First-principles data

Cd4S2SeTe [Cm]
functional: r²SCAN
hole conductivity effective mass (directional harmonic mean): 0.332 mₑ

triclinic Pd₄S₄SeTe₃ [P1]
functional: PBEsol
hole conductivity effective mass (directional harmonic mean): 0.907 mₑ

monoclinic Al₃GaPSb₃ [Pm]
functional: PBEsol+D3
hole conductivity effective mass (directional harmonic mean): 0.196 mₑ

Cu3VSeS3 [R3m]
functional: LDA
hole conductivity effective mass (directional harmonic mean): 0.598 mₑ
enthalpy of mixing ΔH_mix from the P4̄3m end members Cu₃VS₄ and Cu₃VSe₄: -2.953 meV/atom

LaLuZr2O7 [Imma]
functional: PBEsol
remark: doubtful
hole conductivity effective mass (directional harmonic mean): 1.367 mₑ

orthorhombic Al₂F₈KRb [Cmmm]
functional: PBEsol
remark: doubtful
hole conductivity effective mass (directional harmonic mean): 3.330 mₑ

orthorhombic AlGa₃P₃Sb [Pmm2]
functional: PBEsol
hole conductivity effective mass (directional harmonic mean): 0.187 mₑ

monoclinic OsP₄Ru [P2₁/c]
functional: GLLB-SC
hole conductivity effective mass (directional harmonic mean): 0.335 mₑ

Cd2HgZn5S8 [Pm]
functional: LDA
hole conductivity effective mass (directional harmonic mean): 0.370 mₑ
enthalpy of mixing ΔH_mix from the Pm end members Hg₃Zn₅S₈ and Cd₃Zn₅S₈: 0.510 meV/atom

monoclinic MoS₃SeW [Cm], two-dimensional (2D) nanosheet, 1 layer
functional: PBE
remark: doubtful
hole conductivity effective mass (directional harmonic mean): 0.497 mₑ

trigonal MgSe₂Zn [P3m1]
functional: PBE
hole conductivity effective mass (directional harmonic mean): 0.355 mₑ
shear modulus (VRH average): 19.83 GPa
Hill Young's modulus E_H: 52.56 GPa
elastic stiffness coefficient c11: 78.26 GPa
elastic stiffness coefficient c12: 38.77 GPa

rhombohedral lithium tantalate [R3̄c]
functional: RPBE
hole conductivity effective mass (directional harmonic mean): 1.814 mₑ

tetragonal AlO₈ScTaV [I4̄]
functional: LDA+U
hole conductivity effective mass (directional harmonic mean): 1.542 mₑ

monoclinic AlIn₂N₈Sc₄Y [Pm]
functional: PBEsol
hole conductivity effective mass (directional harmonic mean): 0.452 mₑ
enthalpy of mixing ΔH_mix from the Pm end members YSc₄In₃N₈ and YSc₄Al₃N₈: 10.42 meV/atom

monoclinic GeS₄Sn [P2/m], two-dimensional (2D) nanosheet, 2 layers
functional: LDA
hole conductivity effective mass (directional harmonic mean): 0.515 mₑ

1T-tin disulfide, two-dimensional (2D) nanosheet, 4 layers
functional: PBE+D3(BJ)
hole conductivity effective mass (directional harmonic mean): 1.850 mₑ